Simulation summary

Formula  System  Functional  Remark  Result
Si(SiH$_{3}$)$_{2}$(OH)-GeH$_{3}$ + CH3C(O)OOH reaction in water (Si-Ge bond oxidation, cluster model of SiGe)  3 further explicit waters, etchant at 1 mol/L, multistep oxidation  ωB97M-V/SMD//B3LYP-D4  this method missed its lab check  relative electronic energy of the pre-reactive complex (separated reactants set to zero) -42.5 kJ mol⁻¹; electronic energy change from the isolated reactants to the first TS (silicon–oxygen bond formation and 2 hydrogen transfers) 19.0 kJ mol⁻¹; E$_{el}$(adduct intermediate) − E$_{el}$(separated reactants) 12.5 kJ mol⁻¹; electronic energy of the second transition state relative to the separated reactants (Ge-O forms, Si-Ge breaks and O-O breaks) 24.9 kJ/mol; E$_{el}$(product complex) − E$_{el}$(separated reactants) -493.3 kJ mol⁻¹
methylated a-SiO$_{2}$ (SiOCH model) with 2.8 Si-CH$_{3}$ and 1.4 OH per nm²  reaction O-H* + Ru(EtCp)(NC4H4) → O-Ru(EtCp)* + pyrrole (Ru(EtCp)(NC4H4) = (ethylcyclopentadienyl)(pyrrolyl)ruthenium) at a full inhibitor layer of (dimethylamino)trimethylsilane (bound by SiMe3(NMe2) + H* → SiC3H9* + C2H7N; 0.7 per nm²), 1.45 nm² cell  ωB97M-V//r2SCAN+rVV10  not checked against measurements; from a constrained structure, not a true saddle; one patch of a glass that a learned potential made; the slab may have a lower form; the true top may be higher  E$_{TS}$ relative to the separated reactants 0.34 eV; ΔE‡ (from the adsorbed state) 1.13 eV; inhibitor-induced shift in transition-state energy (inhibited minus uninhibited surface, each at its best site) 0.07 eV